Calculated properties

| crystal | space group | theory | result |
|---|---|---|---|
| BiAuOTe | P4/nmm | r²SCAN | Bi 6s electron count per atom (filled states) 1.8; DOS-weighted average of E − E_VBM over occupied Bi 6s states -10.63 eV; Bi 6p electron count per atom (filled states) 1.6; DOS-weighted average of E − E_VBM over occupied Bi 6p states -4.87 eV; Au 5d electron count per atom (filled states) 9.8; DOS-weighted average of E − E_VBM over occupied Au 5d states -4.27 eV |
| NaRu2(P2O7)2 | P-1 | r²SCAN | Ru 4d electron count per atom (filled states) 6.0; occupied Ru 4d band center relative to the Fermi level -3.23 eV; P 3p electron count per atom (filled states) 1.0; occupied P 3p band center relative to the Fermi level -7.37 eV; O 2p electron count per atom (filled states) 4.8; occupied O 2p band center relative to the Fermi level -5.19 eV |
| AgSbOS | Pbcm | r²SCAN | O 2p electron count per atom (filled states) 5.0; DOS-weighted average of E − E_VBM over occupied O 2p states -4.71 eV; S 3p electron count per atom (filled states) 4.8; DOS-weighted average of E − E_VBM over occupied S 3p states -2.60 eV |
| RhPt6Sn | P4/mmm | r²SCAN | Sn 5p electron count per atom (filled states) 2.6; occupied Sn 5p band center relative to the Fermi level -5.30 eV |
| CaAgGaF6 | P-31c | r²SCAN | F 2p electron count per atom (filled states) 5.7; DOS-weighted average of E − E_VBM over occupied F 2p states -3.90 eV |
| CaLa2YCo | P4/mmm | r²SCAN | La 5d electron count per atom (filled states) 2.5; occupied La 5d band center relative to the Fermi level -1.48 eV; La 4f electron count per atom (filled states) 0.2; occupied La 4f band center relative to the Fermi level -1.20 eV; Y 4d electron count per atom (filled states) 1.8; occupied Y 4d band center relative to the Fermi level -1.21 eV |
| Sc5BeAl4 | P4/mmm | r²SCAN | Sc 3d electron count per atom (filled states) 1.9; occupied Sc 3d band center relative to the Fermi level -1.71 eV; Al 3p electron count per atom (filled states) 2.4; occupied Al 3p band center relative to the Fermi level -2.57 eV |
| NbNi12Zn3 | P4/mmm | r²SCAN | Nb 4d electron count per atom (filled states) 4.4; occupied Nb 4d band center relative to the Fermi level -3.49 eV; Ni 3d electron count per atom (filled states) 8.9; occupied Ni 3d band center relative to the Fermi level -1.96 eV; Zn 3d electron count per atom (filled states) 10; occupied Zn 3d band center relative to the Fermi level -7.23 eV |
| GdWO4Cl | C2/m | r²SCAN | O 2p electron count per atom (filled states) 4.8; DOS-weighted average of E − E_VBM over occupied O 2p states -2.89 eV; Cl 3p electron count per atom (filled states) 5.5; DOS-weighted average of E − E_VBM over occupied Cl 3p states -0.96 eV |
| Ca2CoO4 | Immm | r²SCAN+U | Co 3d electron count per atom (filled states) 6.9; occupied Co 3d band center relative to the Fermi level -3.84 eV; O 2p electron count per atom (filled states) 5.2; occupied O 2p band center relative to the Fermi level -2.15 eV |
| Mg4Pd5Sb4 | R3m | r²SCAN | Pd 4d electron count per atom (filled states) 9.5; occupied Pd 4d band center relative to the Fermi level -3.47 eV; Sb 5s electron count per atom (filled states) 1.7; occupied Sb 5s band center relative to the Fermi level -9.77 eV; Sb 5p electron count per atom (filled states) 3.9; occupied Sb 5p band center relative to the Fermi level -3.38 eV |
| C15H17AuBrN5 | P-1 | r²SCAN+rVV10 | H 1s electron count per atom (filled states) 0.7; DOS-weighted average of E − E_VBM over occupied H 1s states -5.92 eV; Br 4p electron count per atom (filled states) 5.7; DOS-weighted average of E − E_VBM over occupied Br 4p states -0.25 eV |